DFT-r2SCAN predicts that trigonal LiRhSe2 (P-3m1) has a median of the optical transition energies of 2.438 eV.
G0W0+BSE predicts that monoclinic Li5CuO4 (C2/m) has a median of the optical transition energies of 7.201 eV.
SCAN gives beta-magnesium silicide a median of the optical transition energies of 3.207 eV.
r²SCAN+D3(BJ) gives CdI2-type nickel dioxide a median of the optical transition energies of 2.865 eV.
HSE03 gives Lu2SnGeO7 (Imma) a median of the optical transition energies of 10.87 eV.
N12 gives Cs2LiAgBrCl3 (Pmm2) a median of the optical transition energies of 9.106 eV.
DFT-PBEsol gives orthorhombic BaSrLa2Cu2S6 (Amm2) a median of the optical transition energies of 5.272 eV and a hole effective mass (harmonic mean over directions) of 0.703 m_e.
HLE16 predicts that tetragonal YNbO4 (I41/a) has a median of the optical transition energies of 7.719 eV.
r²SCAN-L predicts that Cd2Nb2O7 (C2/m) has a median of the optical transition energies of 7.306 eV.
r²SCAN+D3(BJ) predicts that SnSTe (P21/c) has a median of the optical transition energies of 4.424 eV.
B3LYP gives Ge2Mg2Se2STe (Cm) a median of the optical transition energies of 4.279 eV.
DFT-r2SCAN gives monoclinic CsRbLiSb (P21/m) a median of the optical transition energies of 3.214 eV and an alloy formation enthalpy from the Cmcm parent compounds Cs2LiSb and Rb2LiSb of -1.789 meV per atom.
B1WC predicts that rhombohedral Al6N5P (R3) has a median of the optical transition energies of 8.400 eV.
mBJ predicts that ramsdellite titanium dioxide has a median of the optical transition energies of 6.610 eV.
DFT-r2SCAN predicts that orthorhombic HgZn4SSe4 (F222) has a median of the optical transition energies of 5.584 eV.
DFT-PBEsol predicts that ZrTiO4 (Pmc21) has a median of the optical transition energies of 6.674 eV.
G0W0+BSE predicts that rhombohedral Os4Si3Ge (R3) has a median of the optical transition energies of 3.402 eV.
DFT-HSE06 gives monoclinic Hf3GeO8 (P2) a median of the optical transition energies of 11.20 eV.
HSE12 predicts that tetragonal Bi2OS2 (P4/nmm) has a median of the optical transition energies of 4.010 eV.
MVS gives monoclinic MgGaAlS3Se (Cm) a median of the optical transition energies of 7.442 eV.
DFT-r2SCAN predicts that SrScAgTe3 (Cmcm) has a median of the optical transition energies of 3.823 eV.
DFT-HSE06 gives monoclinic Mg3SnSTe3 (Cm) a median of the optical transition energies of 4.164 eV.
optB88-vdW gives monoclinic NaSbSeS (P2/m) a median of the optical transition energies of 3.217 eV.
r²SCAN0 gives orthorhombic Sc2SiGeO7 (Imma) a median of the optical transition energies of 12.23 eV.
r²SCAN+rVV10 gives orthorhombic CdGeAsP (I212121) a median of the optical transition energies of 3.603 eV.
LAK predicts that orthorhombic Ca2Pb4Te3Se3 (Pmmm) has a median of the optical transition energies of 3.314 eV.
DFT-HSE06 gives Na5AgAs2 (C2/m) a median of the optical transition energies of 3.769 eV.
DFT-r2SCAN predicts that Cs2TeCl4I2 (I4/mmm) has a median of the optical transition energies of 5.063 eV.
DFT-HSE06 predicts that monoclinic BaSrGeAs2 (P21) has a median of the optical transition energies of 3.621 eV.
SCAN0 gives tetragonal Mg2TeSO8 (P-4m2) a median of the optical transition energies of 14.52 eV.
DFT-PBEsol gives IrRhP4 (Pc) a median of the optical transition energies of 3.658 eV and an alloy formation enthalpy from the P21/c parent compounds RhP2 and IrP2 of -0.637 meV per atom.
DFT (LDA) gives tetragonal beryllium oxide (P42/mnm) a median of the optical transition energies of 13.81 eV.